{"compound": "CdAl2", "space_group": "Fm-3m", "method": "LAK", "remark": "doubtful: it includes the strain energy of another functional's geometry", "ΔEf [eV per atom]": 0.40}
{"compound": "La2Rh4Zn5In", "space_group": "Cmmm", "method": "GGA-PBEsol", "ΔEf [eV per atom]": -0.49}
{"compound": "TiN", "space_group": "P-6m2", "method": "RPA@PBEsol", "remark": "doubtful: it includes the strain energy of another functional's geometry", "ΔEf [eV per atom]": -1.39, "experimental value": "TiN (face-centred cubic, Fm-3m): formation enthalpy -80.5 kcal/mol"}
{"compound": "W2IrPt", "space_group": "Pmmm", "method": "HSE", "remark": "doubtful: it includes the strain energy of another functional's geometry", "ΔEf [eV per atom]": -0.28}
{"compound": "ZnGa2ZrN4", "space_group": "I-4", "method": "r2SCAN+D3(BJ)", "ΔEf [eV per atom]": -0.84}
{"compound": "TiAuGa", "space_group": "F-43m", "method": "HSE", "ΔEf [eV per atom]": -0.41}
{"compound": "LaNi2PO", "space_group": "Cmcm", "method": "r²SCAN", "ΔEf [eV per atom]": -1.59}
{"compound": "Sc2SeTe2", "space_group": "R-3m", "method": "optPBE-vdW", "ΔEf [eV per atom]": -1.38}
{"compound": "Ti3Mo3PdAl", "space_group": "R3", "method": "HSE", "ΔEf [eV per atom]": -0.25}
{"compound": "MgCdHg2SeTe3", "space_group": "Cm", "method": "r2SCAN-L", "ΔEf [eV per atom]": -0.46}
{"compound": "Hf3ZrCN3", "space_group": "Immm", "method": "PET-MAD-S 1.6 (machine-learned potential)", "ΔEf [eV per atom]": -1.77}
{"compound": "PbCdSn2S4", "space_group": "C2/m", "method": "LDA", "ΔEf [eV per atom]": -0.53}
{"compound": "ScZrP2", "space_group": "R-3m", "method": "LDA", "ΔEf [eV per atom]": -1.55}
{"compound": "CsRbSeF6", "space_group": "P3m1", "method": "r2SCAN+rVV10", "remark": "doubtful: it includes the strain energy of another functional's geometry", "ΔEf [eV per atom]": -2.47}
{"compound": "Hf2WPd", "space_group": "P4/mmm", "method": "PET-OMat-S (machine-learned potential)", "ΔEf [eV per atom]": -0.37}
{"compound": "gallium orthotantalate (GaTaO4)", "space_group": "I4_1md", "method": "r²SCAN", "ΔEf [eV per atom]": -2.65}
{"compound": "Ir7Zn", "space_group": "Fm-3m", "method": "GGA-PBEsol", "ΔEf [eV per atom]": -0.02}
{"compound": "HfW2N", "space_group": "Cmmm", "method": "HSE", "ΔEf [eV per atom]": -0.28}
{"compound": "ordered Sr2AsCl0.5Br0.5", "space_group": "P2/m", "method": "vdW-DF3-opt1", "ΔEf [eV per atom]": -1.79}
{"compound": "ordered Cd0.25Zn0.75S", "space_group": "Amm2", "method": "GGA-PBEsol", "ΔEf [eV per atom]": -0.72}
{"compound": "kesterite Cu2ZnGeTe4", "method": "r2SCAN+SOC", "ΔEf [eV per atom]": -0.23}
{"compound": "CaLaPt4", "space_group": "Immm", "method": "rMS-RPBEl", "ΔEf [eV per atom]": -0.86}
{"compound": "MoPt", "space_group": "Pmma", "method": "WC", "remark": "doubtful: it includes the strain energy of another functional's geometry", "ΔEf [eV per atom]": -0.34}
{"compound": "La2B3C", "space_group": "Imm2", "method": "optB88-vdW", "remark": "doubtful: it includes the strain energy of another functional's geometry", "ΔEf [eV per atom]": -0.22}